First-principles data

## low-density amorphous InGaZnO$_4$ (4.75 g/cm³), 12 non-hydroxyl O atoms (those within 4 Å of the defect) at interstitial H (charge -1; as a hydroxyl; nearest metals Ga at 2.3 Å, In at 2.6 Å, Zn at 3.0 Å, Ga at 3.1 Å and In at 3.1 Å)
DFT-r2SCAN results
remark: not checked against measurements; a learned potential made the glass; metals trap two of the electrons, and in HSE06 such forms are almost never as stable as charge +1; without the cell's charged background, about 0.2 eV higher per unit of positive charge
mean initial-state O 1s binding-energy shift (relative to the same atoms without the defect): -0.26 eV

## one Hf atom on free-standing monolayer 1H-MoSe2 with two Se vacancies, one in each face and as close as they can be
RPBE on r2SCAN+rVV10 geometries results
remark: not checked against measurements; leaving the opening costs more
barrier to pass through the sheet from where it lands: 2.34 eV

## normal Zn-O bond near the interface of a-HfO$_2$ on a-InGaZn$_4$O$_7$, 0.2 Å into the amorphous HfO2 from interface 1, total charge 0, reaction: Zn-O + H2 → Zn-H + H-O
HISS results
remark: one path at one site in one model; an end point may not be fully relaxed; the reactants have a lower arrangement; not checked against measurements
energy of the initial state relative to the neutral site alone and H2 in the gas: 1.94 eV

## α-cristobalite SiO2(101) with 4.9 single silanols per nm², etch step (*CH2)2(*O)SiF + H(g) → (*CH2)(*O)SiF• + *CH3 (H• breaking the Si-C back bond, from the C side; CH2 in place of two of the site's O neighbours), 1.63 nm² cell
r2SCAN+rVV10 results
C-H distance at the transition state (a bond that the reaction forms): 1.43 Å
Si-C distance at the transition state (a bond that the reaction breaks): 2.16 Å
lower bound on the transition state's imaginary frequency: 1040 cm-1

## an interstitial H2 molecule in amorphous In-Ga-Zn oxide (In:Ga:Zn = 2:1:3), mean over sites beside voids
HISS + transition-state theory with r2SCAN prefactors results
remark: a learned potential made the glass; not checked against measurements
log10 of the lowest-barrier hop's rate per second (charge 0, from H2 to one H on metal and a hydroxyl, at 100 °C): 5.6
log10 of the lowest-barrier hop's rate per second (charge 0, from H2 to one H on metal and a hydroxyl, at 250 °C): 7.5
log10 of the lowest-barrier hop's rate per second (charge 0, from H2 to one H on metal and a hydroxyl, at 400 °C): 8.5

## amorphous phase of In-Ga-Zn-O with 1:1:2 cation stoichiometry, Zn atom (bonded to 4 O; 3.13 Å from the defect) at an O vacancy holding one H (charge +1; as H on metal; the missing O was bonded to 1 Ga and 2 Zn; nearest metals Zn at 1.7 Å, Zn at 1.8 Å, Ga at 2.6 Å, Zn at 3.1 Å and Ga at 3.2 Å)
DFT-r2SCAN results
remark: not checked against measurements; a learned potential made the glass; without the cell's charged background, about 0.2 eV higher per unit of positive charge; with the core hole its sign may differ
initial-state Zn 1s binding-energy shift (relative to its element's mean in the defect-free film): -0.05 eV
initial-state Zn 1s binding-energy shift (relative to the same atom without the defect): -0.05 eV

## O$_2$ on an a-Si$_3$N$_4$ slab with 4.3 NH$_2$ and 4.3 NH per nm², coverage 0.86 per nm², reacted: split into O (on N) and O (on Si), 1 O-O bond opened
HSE06-D3//r2SCAN+rVV10 results
remark: not checked against measurements; one small patch, and a learned potential made the glass; the surface is metastable, as it has a lower form; other products may be lower
reactive adsorption energy from the gas (negative if exothermic): -0.11 eV

## (2×1)-reconstructed Si(100) surface with each dimer atom capped by one H, Al atom (in C2H6Al; bonded to 2 C, and to Si of the surface) of the adsorbed product of the step Si-H* + AlMe3 → Si-AlMe2* + CH4, areal coverage of 0.85 per square nanometer
r2SCAN ΔSCF on r2SCAN+rVV10 geometries results
remark: its lab check passed, but had no case like this; its calibration, in a metal, may not carry over; the product may have lower forms
core-level Al 2p3/2 binding energy (from the vacuum level of the adsorbate-free surface, calibrated to one measured line): 78.05 eV

## D022-Ga$_3$Ti, J ∥ [1$\bar{1}$0] on (111), single crystal, Fuchs-Sondheimer-type diffuse surfaces with p = 0
r2SCAN + a Boltzmann size-effect model results
remark: not checked against measurements; its bulk resistivity comes from a calculation that missed its lab check
thin-film resistivity at 295 K (5 nm thick): 18.2 μΩ cm
thin-film resistivity at 295 K (10 nm thick): 14.9 μΩ cm
thin-film resistivity at 295 K (20 nm thick): 13.1 μΩ cm

## process e⁻ + SiO(OH)$_2$ → SiO(OH)⁻ + OH (DEA, gas phase)
B2GP-PLYP-D3(BJ)//ωB97X-D3(BJ) results
remark: not checked against measurements
thermochemical threshold energy at 0 K: 2.87 eV

## Σ49 (9-14)[11-2] symmetric tilt grain boundary in bcc Nb
DFT-r2SCAN results
remark: not checked against measurements; a lower structure may exist; may depend on the cell's size
work of separation: 3.56 J/m²

## amorphous form of Ga$_2$O$_3$, Ga atom (bonded to 4 O; 3.52 Å from the defect) at an O vacancy holding one H (charge +1; as H on metal; the missing O was bonded to 3 Ga; nearest metals Ga at 1.8 Å, Ga at 2.0 Å, Ga at 2.9 Å, Ga at 3.0 Å and Ga at 3.4 Å)
DFT-r2SCAN results
remark: not checked against measurements; a learned potential made the glass; without the cell's charged background, about 0.2 eV higher per unit of positive charge; with the core hole its sign may differ
initial-state Ga 1s binding-energy shift (relative to its element's mean in the defect-free film): 0.29 eV
initial-state Ga 1s binding-energy shift (relative to the same atom without the defect): 0.02 eV

## AsGa (F$\bar{4}$3m), As primary knock-on atom (PKA), PKA bonded to 4 Ga, 144-atom supercell, T = 0 K, recoil about 3° off [$\bar{1}$$\bar{1}$$\bar{1}$] and 3° from the direction to a bonded neighbor, impact parameter 0.1 Å with the Ga atom 2.5 Å ahead
r2SCAN molecular dynamics results
greatest kinetic energy of any other atom (after a recoil of 6.91 eV): 4.4 eV
greatest kinetic energy of any other atom (after a recoil of 8.29 eV): 5.4 eV
greatest kinetic energy of any other atom (after a recoil of 9.95 eV): 6.8 eV
greatest kinetic energy of any other atom (after a recoil of 10.9 eV): 7.5 eV
greatest kinetic energy of any other atom (after a recoil of 11.9 eV): 8.4 eV

## e + B(OH$_2$) → H$_2$O+ + B- + e (ion-pair production, gas phase)
PBE0-D3(BJ)//ωB97X-D3(BJ) results
remark: not checked against measurements; the neutral has a lower form
thermochemical threshold energy at 0 K: 12.30 eV

## single W_Si defect in the first atomic layer of Co/Si-terminated CoSi(100)
BEEF-vdW on rescaled rev-vdW-DF2 geometries results
remark: the same calculation in rev-vdW-DF2 missed its lab check on pure metals; the clean slab may be magnetic
substitution energy (W taken from solid W, Si returned to solid Si): 2.32 eV

## an isolated pair of neutral Sr and Lu atoms, lowest electronic state found, relative to the separate atoms
scalar-relativistic MP2 results
remark: not checked against measurements
interaction energy (1.1 Å apart): 141.2 eV
interaction energy (1.2 Å apart): 92.94 eV
interaction energy (1.3 Å apart): 62.62 eV
interaction energy (1.4 Å apart): 42.80 eV
interaction energy (1.5 Å apart): 29.60 eV
interaction energy (1.6 Å apart): 20.63 eV

## tetragonal P4mm BaTiO$_3$(001) ferroelectric capacitor with Rh(001) electrodes under short-circuit boundary conditions, 17 cation planes thick, ending in TiO2, fcc Rh strained to fit the film, abrupt single-domain model
LDA on r2SCAN+rVV10 geometries results
remark: the same calculation in HSE06 missed its lab check; carriers spilled into the film in r2SCAN+rVV10, so barriers and fields reflect a pinned band edge, not the interface
electron barrier (interface that the polarization points away from): 0.22 eV
electron barrier (interface that the polarization points toward): -0.30 eV
hole barrier (interface that the polarization points away from): 1.54 eV
hole barrier (interface that the polarization points toward): 2.06 eV

## uncovered (110) face of molybdenum, band of the up-and-down vibration of H bonded to three Mo (mixed with the in-plane vibration of H bonded to three Mo; one mode per cell) at the reacting site before the step Cl* + H* → HCl (earlier: HCl dissociates at a bond to H), A$_{cell}$ = 1.1 nm²
DFT-PBEsol results
remark: not checked against measurements
infrared intensity (per cell, field normal to the surface): 0.2 km/mol

## P segregated to the coincidence interface between Mo(110) and Si-terminated 3C-SiC(111), preferred interstitial site, one solute in every 0.84 nm², 6:5 surface cells coincident, 19.5° twist, SiC lattice strained by 2.3% and 0.2%
DFT-r2SCAN results
remark: not checked against measurements; an idealized interface, with no sites tried inside the SiC
segregation energy from a substitutional site in bulk Mo (negative if bound): -0.58 eV

## tin-doped tetragonal-phase HfO$_2$ (P42/nmc), doping level 6.25% of cation sites, epitaxially strained to the (111) plane of the polar phase at -2% biaxial strain, in its own lowest-energy orientation, single Hf$_{30}$Sn$_2$O$_{64}$ SQS
DFT-r2SCAN results
remark: the same calculation in r2SCAN+rVV10 missed its lab check; the tetragonal cell is distorted, and is tetragonal only on average
mean static permittivity (at fixed strain): 22.8
static permittivity normal to the film (at fixed strain, with its fourfold axis at about 55° to the film's normal): 16.8
lowest principal static permittivity (at fixed strain): 15.9
middle principal static permittivity (at fixed strain): 20.5
highest principal static permittivity (at fixed strain): 32.1

## appearance of Cl⁺ from gaseous MoClBr$_2$ under electron impact (co-products: MoBr$_2$ + 2 e⁻)
r2SCAN-D4//ωB97X-D3(BJ) results
remark: not checked against measurements
thermochemical threshold energy at 0 K: 17.05 eV

## Hf(NMe2)4 adsorbed on bare anatase TiO2(101), intact molecule, surface coverage 0.52 nm^-2
r2SCAN+rVV10 results
remark: not checked against measurements; partly dissociated, with a bond stretched by over 18%
adsorption energy (negative if bound): -3.63 eV

## an isolated pair of neutral Na and La atoms, lowest electronic state found, head-on collision, by centre-of-mass energy
scalar-relativistic LDA results
remark: not checked against measurements
distance of closest approach (at 1 eV): 2.226 Å
distance of closest approach (at 3 eV): 1.981 Å
distance of closest approach (at 10 eV): 1.671 Å
distance of closest approach (at 30 eV): 1.350 Å
distance of closest approach (at 100 eV): 1.002 Å
distance of closest approach (at 300 eV): 0.758 Å

## bare TiN(100), reaction Ru(PhEt)(Et-chd) → Ru(PhEt)* + Et-chd* (Ru(PhEt)(Et-chd) = (1-ethyl-1,4-cyclohexadiene)(ethylbenzene)ruthenium) at a full inhibitor layer of acetic acid (bound by AcOH → C2H3O2* + ½ H2; 5.6 per nm²), less one molecule per cell,, 1.78 nm² cell
rev-vdW-DF2//r2SCAN+rVV10 results
remark: not checked against measurements; a spectator ligand has slipped on or left its metal; from a constrained structure, not a true saddle
transition-state energy (relative to the separated reactants): 2.58 eV
activation barrier (from the adsorbed state): 3.47 eV
shift of the transition-state energy by the inhibitor (inhibited less uninhibited surface, each at its best site): 2.19 eV